Simulation summary

Q: What does the study of a defect (r2SCAN, against HSE06's band edges) give for Alᵢ in Ga₂CuAgO₄ (P6̄m2)?
A: The ΔHf of the defect at EF = E_VBM + Eg/2 in its most favorable growth limit is 4.96 eV and the energy to form the interstitial from its elemental reservoir at a mid-gap Fermi level is -1.20 eV.

Task: estimate the the study of a defect (r2SCAN, against HSE06's band edges) result for In_Si in ZnCdSi₂As₄ (I4̄).
Answer: ΔHf of the defect at EF = E_VBM + Eg/2 in its most favorable growth limit 0.14 eV and defect formation energy at mid-gap on the lowest-energy site under the most favorable growth conditions 0.14 eV

Q: What does the study of a defect (r2SCAN, against HSE06's band edges) give for Zn_Ga in CuAu-type GaInP₂?
A: The ΔHf of the defect at EF = E_VBM + Eg/2 in its most favorable growth limit is -0.10 eV.

Task: estimate the the study of a defect (r2SCAN, against HSE06's band edges) result for V_Al in rhombohedral perovskite AlBiO₃.
Answer: ΔHf of the defect at EF = E_VBM + Eg/2 in its most favorable growth limit 1.14 eV

Q: What does the study of a defect (r2SCAN+rVV10, against HSE06's band edges) give for As_Se in InAgSiSe₄ (I4̄)?
A: The ΔHf of the defect at EF = E_VBM + Eg/2 in its most favorable growth limit is 0.98 eV.

Q: What does the study of a defect (r2SCAN, against HSE06's band edges) give for Tl on Mg's site in MgO (Fm-3m)?
A: The ΔHf of the defect at EF = E_VBM + Eg/2 in its most favorable growth limit is 2.64 eV.

Q: What does the study of a defect (r2SCAN, against HSE06's band edges) give for Sᵢ in ZnMgS₂ (P4̄m2)?
A: The ΔHf of the defect at EF = E_VBM + Eg/2 in its most favorable growth limit is 1.45 eV and the energy to form the interstitial from its elemental reservoir at a mid-gap Fermi level is 1.45 eV.

Task: estimate the the study of a defect (r2SCAN+rVV10, against HSE06's band edges) result for interstitial Zn in Ag2GeTe2Se (Cmc21).
Answer: ΔHf of the defect at EF = E_VBM + Eg/2 in its most favorable growth limit 1.66 eV and energy to form the interstitial from its elemental reservoir at a mid-gap Fermi level 0.39 eV